Calculated properties

According to rVV10, HfW2O8 (P-3m1) ((0001) plane strained biaxially by -0.8%) (remark: doubtful: it relaxed to a cell whose proportions differ from the given one's by over 8%) has an E_strained − E_unstrained of 0.650 meV/atom and a mean biaxial stress (tension positive) of -0.810 GPa.

According to DFT-r2SCAN, Ti2MoAl5 (I4/mmm) has a volume of 15 A^3/atom.

According to SevenNet-l3i5 (machine-learned potential), MgYPdAu (F-43m) has a ΔE_f of -0.8 eV/atom.

At the DFT-HSE06 level, VPd2Ag (P4/mmm) shows a volume of 15 A^3/atom.

According to HSE03+SOC, Ta2W2Ru (C2/m) has an electronic density of states near the Fermi level (within about 0.2 eV) of 0.603 states/eV per atom.

At the DFT-PBEsol level, NiAl4Ge (P4/mmm) shows a minimum optical phonon frequency ω_min at the Γ point (imaginary modes negative) of 126.8 cm⁻¹.

At the DFT-PBEsol level, CsLiH2 (R3m) shows a ΔE_f of -0.1 eV/atom.

According to DFT-PBEsol, Zr4TaAl (Amm2) has a B_0 of 116 GPa.

According to HSE03+SOC, TiTaCr4 (F-43m) ((110) plane strained biaxially by -2%) has an electronic density of states near the Fermi level (within about 0.2 eV) of 0.449 states/eV per atom, an E_strained − E_unstrained of 12.61 meV/atom and a mean biaxial stress (tension positive) of -7.988 GPa.

According to N12, Sn5SSe3Te (R3m) (remark: doubtful: the gap is so narrow that the bands may be inverted) has a direction-averaged hole mass m_h (harmonic mean) of 0.184 m_0.

According to PET-OMat-S (machine-learned potential), Cr3N (P6_322) ((0001) plane strained biaxially by -1.5%) has a minimum optical phonon frequency ω_min at the Γ point (imaginary modes negative) of 127.7 cm⁻¹.

At the r2SCAN+D4 level, Bi2Se2IBr (Pm) shows a direction-averaged hole mass m_h (harmonic mean) of 2.246 m_0.

According to PET-OMat-S (machine-learned potential), Mg2Rh3In (Cmmm) (-0.75% uniaxial strain along [100]) has an E_strained − E_unstrained of 0.475 meV/atom and a σ (uniaxial, tension positive) of -1.278 GPa.

According to DFT-r2SCAN, Ag2TeBr4I2 (I4/m) has a volume of 35 A^3/atom.

According to MS-B86bl, MoNi (P4/mmm) has a volume of 13 A^3/atom.

According to DFT-HSE06, CaGaSi (Imma) has a volume of 19 A^3/atom.